Computed values

formula, symmetry, observed, theory, formation energy per atom [eV per atom]
Cs2GeTe3, C2/m, -, r²SCAN+rVV10, -0.8
Nb4Ir4Be3Ga4, P-43m, -, DFT (r2SCAN), -0.4
CsBeCl3, Pm-3m, -, DFT (r2SCAN), -1.6
PbO2, P-62m, "PbO2 (tetragonal, P42/mnm): formation enthalpy = -277.4 kJ/mol, or -0.9584 eV/atom (298 K)", DFT-PBE, -0.5
Rb4EuSi2Te6, R3, -, DFT-PBE, -0.9
K4SeS2, R-3m, -, r²SCAN+rVV10, -1.1
Ag2RuO2(AsO4), C2/m, -, DFT (r2SCAN), -0.8
Ca2YN2, Pmmn, -, DFT (r2SCAN), -1.3
Tl2Mn2CrS4, Ibam, -, r²SCAN+rVV10, -0.8
ScNi3Be2, P6/mmm, -, DFT (r2SCAN), -0.5
defect chalcopyrite HgAl2Te4, -, -, rev-vdW-DF2, -0.4
Co2U5Ge2N8, I4/mmm, -, DFT-PBE, -1.1
Be2FeAlO4, P-3m1, -, r²SCAN+U, -2.7
BaCuScSe3, Cmcm, -, vdW-DF3-opt2, -1.6
Rb2NaAgBr6, I4/m, -, r²SCAN+rVV10, -1.2
La2Al3I12Cl3, P21, -, DFT (r2SCAN), -1.4
NaMn2CrO6, C2/c, -, r²SCAN+U, -2.1
La3Te2I5, P21/m, -, r²SCAN+D4, -1.8
Cs2Zn3Al3P6, R32, -, DFT (r2SCAN), -0.6
LiCuGe, P63/mmc, -, DFT (r2SCAN), -0.2
Cs2HfF6, Fm-3m, -, HSEsol, -3.6
CaTa2O6, R3, -, r²SCANh, -3.2
AgBaO3, Pm-3m, -, DFT (r2SCAN), -1.2
FeRhAs, Pnma, -, DFT-PBE, -0.2